Calculated properties

compound  symmetry  system  functional  remark  result
monoclinic Tl(IO3)(SeO4)  P21  -  r2SCAN+rVV10  -  density 6.12 g/cm³; energy relative to the most stable decomposition products -2 meV atom⁻¹; atomization energy per atom 3.25 eV/atom
A15 Nb3Au  -  (111) facet  DFT (r2SCAN)  on (111), O next to Nb, H to Au and Nb  DFT-r2SCAN reaction barrier for H2O dissociation from the adsorbed molecular precursor 0.45 eV; ETS(H2O dissociation, r²SCAN) -0.64 eV
tetragonal Mn8Pt7Be  I4/mmm  -  DFT (r2SCAN)  -  shear modulus G 81 GPa; E-modulus 209 GPa
Y24FeSi7  Pm  -  DFT (r2SCAN)  -  net magnetic moment μ 0.25 μB/atom
orthorhombic CsCuHfTeS2  Cmcm  -  a learned potential, on slabs that it relaxed and DFT didn't  -  mean surface energy γ of the equilibrium morphology (slabs relaxed by ML force field, not by DFT) 0.44 J/m²; percentage area of the dominant form in the equilibrium habit, from slabs optimised with a machine-learned interatomic potential and not DFT 26 %; equilibrium crystal shape (ECS) flatness (slabs relaxed by ML potential, not DFT) 1.36; elongation of the equilibrium crystal shape from slabs relaxed with a machine-learned potential rather than DFT 1.14; sphericity of the equilibrium crystal shape from slabs relaxed with a machine-learning potential rather than DFT 0.92
triclinic CoFe7Mo12O48  P1  -  r2SCAN+U  -  density 3.60 g/cm³; energy relative to the most stable decomposition products 7 meV atom⁻¹
tetragonal CdIn2SnN4  I-42m  -  HSE06+D3  -  computed lowest direct bandgap 0.63 eV; computed energy gap including spin-orbit interaction 0.63 eV; density 7.11 g/cm³; energy relative to the most stable decomposition products 110 meV atom⁻¹
orthorhombic Ba2CuO(PO4)  Pbcm  -  DFT (r2SCAN)  -  bulk modulus B0 67 GPa
monoclinic Sr6ZnFe2WO14  C2  -  r2SCAN+U  -  shear modulus G 67 GPa; E-modulus 172 GPa
orthorhombic Au2InGe3As  Pmma  -  DFT (r2SCAN)  -  average volume per atom 22.8 Å3/atom
triclinic Lu8Si4O19(O2)  P1  -  DFT (r2SCAN)  -  computed band gap 4.46 eV
tetragonal RuPtGa3  I4mm  (103) facet  DFT (r2SCAN)  -  surface energy 1.21 J/m²
SrGa2S4  Fddd  (311) surface  DFT (r2SCAN)  -  surface energy 0.52 J/m²
cubic LiCu3Ti4O12  Im-3  -  DFT (r2SCAN)  -  largest local moment 0.64 μ_B; magnitude of the spin polarization at the Fermi level 0.00 %
monoclinic Zr3Sn7O20  P2/m  -  hybrid DFT (HSE06)  -  computed lowest direct bandgap 3.16 eV; computed energy gap including spin-orbit interaction 3.16 eV; density 6.44 g/cm³; energy relative to the most stable decomposition products 18 meV atom⁻¹
hexagonal Sc2Ti3B2C4  P63/mmc  (10-17) facet  DFT (r2SCAN)  -  surface energy 2.62 J/m²